## PdBaP (P-6m2, #187), neutral vacant phosphorus site (VP), 24-atom cell, from the pure elements
rev-vdW-DF2 results
remark: doubtful: it includes the strain energy of another functional's geometry
ΔE<sub>f</sub>: 2.27 eV

## SnAuCu (F-43m, #216), neutral vacant tin site (VSn), 24-atom cell, from the pure elements
DFT (PBEsol) results
ΔE<sub>f</sub>: 2.01 eV

## Mg4LaCu (P-62m), neutral Mg-on-La antisite, 54-atom cell, from the pure elements
MACE-MPA-0 (machine-learned potential) results
ΔE<sub>f</sub>: 1.18 eV

## Al<sub>8</sub>AgY<sub>2</sub> (P4/mmm, #123), neutral vacant yttrium site (VY), 33-atom cell, from the pure elements
DFT (PBEsol) results
ΔE<sub>f</sub>: 2.40 eV

## VBaO<sub>2</sub>H (P4/mmm, #123), neutral native oxygen interstitial (O<sub>i</sub>), 30-atom cell, from the pure elements
hybrid DFT (HSE06) results
remark: doubtful: it includes the strain energy of another functional's geometry
ΔE<sub>f</sub>: -2.69 eV

## ZrCu5 (P6/mmm), neutral Cu vacancy (8-fold site), 36-atom cell, Cu-rich
TM results
remark: doubtful: it includes the strain energy of another functional's geometry
ΔE<sub>f</sub>: 1.16 eV

## Ba9SrCa2 (P4/mmm), neutral Ba vacancy (next to 4 Ba and 4 Ca), 24-atom cell, from the pure elements
DFT (PBEsol) results
ΔE<sub>f</sub>: 1.26 eV

## Hf4GaC2Se (P-6m2), neutral Hf vacancy (site 1 of 2), 32-atom cell, from the pure elements
MACE-MPA-0 (machine-learned potential) results
ΔE<sub>f</sub>: 3.57 eV

## GaPt<sub>7</sub>Ca<sub>2</sub>P<sub>3</sub> (I-4m2, #119), neutral gallium-on-platinum antisite defect (GaPt) (site 1 of 4), 26-atom cell, from the pure elements
WC results
remark: doubtful: it includes the strain energy of another functional's geometry
ΔE<sub>f</sub>: 0.96 eV

## TiHfSb (P4/nmm, #129), neutral hafnium-on-antimony antisite defect (HfSb), 24-atom cell, from the pure elements
MACE-MPA-0 (machine-learned potential) results
ΔE<sub>f</sub>: 2.82 eV

## ZnCa (Cmcm, #63), neutral helium interstitial (He<sub>i</sub>), 24-atom cell, Zn-rich
DFT (PBEsol) results
ΔE<sub>f</sub>: 1.00 eV

## V2Pt3 (I4/mmm), neutral Pt-on-V antisite, 25-atom cell, Pt-rich
DFT (PBEsol) results
ΔE<sub>f</sub>: -0.44 eV

## BiAuO<sub>2</sub> (C2/m, #12), neutral bismuth-on-gold antisite defect (BiAu) (site 2 of 2), 32-atom cell, from the pure elements
r²SCAN+D3(BJ)-ATM results
remark: doubtful: it includes the strain energy of another functional's geometry
ΔE<sub>f</sub>: 0.27 eV

## Zr<sub>4</sub>Mg<sub>2</sub>CN (P-3m1, #164), neutral native magnesium interstitial (Mg<sub>i</sub>), 32-atom cell, from the pure elements
DFT (PBEsol) results
ΔE<sub>f</sub>: 1.36 eV

## gallium tantalate (GaTaO<sub>4</sub>) (Pnc2, #30), neutral gallium-on-tantalum antisite defect (GaTa), 24-atom cell, from the pure elements
hybrid DFT (HSE06) results
ΔE<sub>f</sub>: 8.21 eV

## Cu<sub>2</sub>CoSc<sub>3</sub> (Cmmm, #65), neutral vacant scandium site (VSc) (8-fold site), 24-atom cell, from the pure elements
hybrid DFT (HSE06) results
remark: doubtful: it includes the strain energy of another functional's geometry
ΔE<sub>f</sub>: 2.88 eV